crystal, case, functional, remark, result
MgF2(110), "ligand transfer F* + Hhfac → hfac* + HF, which hands hfac to a top Mg atom (originally bonded to 5 F), 1.58 nm² cell", r2SCAN+rVV10, not checked against measurements; the product has a lower form, reaction energy from the separated reactants to the separated products 0.17 eV
the reaction Ta(HBr)(NH2)Br3* → Ta(NH2)Br3* + HBr* on N-terminated ε-TaN(10-11), -, rev-vdW-DF2, this method puts whole depositions too far uphill, ΔE of reaction with adsorbates at infinite separation -0.96 eV
otherwise clean GaN(10-10), "reaction CH3* + H* → CH4(g) (recombinative desorption) at two bonded surface atoms (Al-CH3 and N-H), 1.32 nm² cell", r2SCAN+rVV10, not checked against measurements, reaction energy including product desorption 1.57 eV
"Si(100)-(2×1), with one H on each dimer atom", "reaction SiH3(NSi2H6) → SiH3* + NSi2H6* (opening one of the surface's Si-Si bonds), 1.18 nm² cell", r2SCAN+rVV10, not checked against measurements, "reaction energy to the adsorbed products, relative to the separated reactants -0.06 eV"
"loss of one H atom from adsorbed CH₃C(CH₃)OH to the Mo(110) surface, leaving CH₃C(CH₂)OH* and H*", -, RPBE//rev-vdW-DF2, not checked against measurements, ΔE of reaction with adsorbates at infinite separation -0.77 eV
bare (110) face of tungsten, "reaction C2F3O* → CF3* + CO* at a full inhibitor layer of CF3COOH (bound by CF3COOH → C2OF3* + O* + ½ H2; 3.4 per nm²), A = 1.48 nm² per cell", RPBE//r2SCAN+rVV10, r2SCAN+rVV10 missed its lab check on layers' densities and losses; the products may lie far above their lowest places, reaction energy to the adsorbed products 1.17 eV
elementary step *SiHN(C(CH₃)(NCH(CH₃)₂))(CH(CH₃)₂) → *SiH + *iPr-amd on the Si termination of CoSi₂(111), "iPr-amd: N,N'-diisopropylacetamidinate", rev-vdW-DF2, not checked against measurements, ΔE of reaction with adsorbates at infinite separation -0.11 eV
reaction Ti(C6H6)2* → Ti(cyclo[CCHCHCHCHCH])(C6H6)* + H* on Al-terminated Al3Ti(110), -, optB88-vdW//rev-vdW-DF2, this method puts whole depositions too far uphill, ΔE of reaction with adsorbates at infinite separation -0.37 eV
cyclopentadienyl detachment step on Al–Sc-terminated Al₃Sc(111) (Al(N(CH₃)₂)2(Cp)* → Al(N(CH₃)₂)2* + (Cp)*), -, rev-vdW-DF2, this method puts whole depositions too far uphill, ΔE of reaction with adsorbates at infinite separation -0.87 eV
clean amorphous InGaZnO₄ surface, "etch step COF2(g) → COF (on 1 Ga and 1 O) + F (on 2 Zn) (COF2 breaking its C-F bond), simulation cell of 1.16 nm²", HSE06-D3(BJ)//r2SCAN+rVV10, not checked against measurements; one patch of a glass that a learned potential made, ΔE (separated reactants → product) -1.68 eV
a-HfO₂ slab with 6.7 surface OH per nm², "reaction O-[C3H9Si]* + Hf(OtBu)4 → O-Hf(OtBu)3* + [C3H9Si]OtBu (Hf(OtBu)4 = tetrakis(tert-butoxo)hafnium) at a full inhibitor layer of (dimethylamino)trimethylsilane (bound by SiMe3(NMe2) + H* → SiC3H9* + C2H7N; 2.5 per nm²), less one molecule per cell,, A = 1.19 nm² per cell", HSE06-D3(BJ)//r2SCAN+rVV10, not checked against measurements; one patch of a glass that a learned potential made; the separated products may be too high, reaction energy from the separated reactants to the separated products -0.43 eV
the reaction SiHF* → SiH* + F* on Si-terminated tetragonal WSi2(112), -, rev-vdW-DF2, not checked against measurements; the surface itself rearranges, ΔE of reaction with adsorbates at infinite separation -0.34 eV
a-Zr₂Al₂O₇, "reaction Zr-O + H2O → Zr-OH + H-O of one molecule with one Zr-O bond, for cleavage of one typical Zr–O bond of length 2.28 Å, Zr center bound to 8 O, departing O bound to 2 Al and 2 Zr, angles at O of 99°, 102° and 135° to the bond", r2SCAN on r2SCAN+rVV10 geometries, the same calculation in r2SCAN+rVV10 missed its lab check on reaction energies; a learned potential made the glass; other bonds change too; the search is unsure in glasses with a metal; the attacked bond doesn't fully break, reaction energy relative to the gas-phase molecule and the pristine glass (negative = exothermic) 1.76 eV
CH₄(ads) → CH₃(ads) + H(ads) on Ru(0001) at a CH precoverage of 13.8 nm⁻², in-plane cell area 1.02 nm², rev-vdW-DF2, not checked against measurements, ΔE of reaction with adsorbates at infinite separation 1.58 eV
a-Si₂N₂O, "reaction Si-O + HF → Si-F + H-O of one molecule with one Si-O bond, for one representative 1.64 Å Si–O bond, attacked Si coordinated by 1 O and 3 N, leaving O by 2 Si, Si–O–Si angle 114°", PBE0-D3(BJ) on r2SCAN+rVV10 geometries, the same calculation in r2SCAN+rVV10 missed its lab check on reaction energies; a learned potential made the glass; the attacked bond doesn't fully break, reaction energy relative to the gas-phase molecule and the pristine glass (negative = exothermic) 1.33 eV
Hf(NH₂)Cl₂(a) → Hf(NH₂)Cl(a) + Cl(a) on HfN(100)-Hf/N, -, r2SCAN+rVV10//rev-vdW-DF2, this method puts whole depositions too far uphill; the program warned about an electronic state, ΔE of reaction with adsorbates at infinite separation -0.05 eV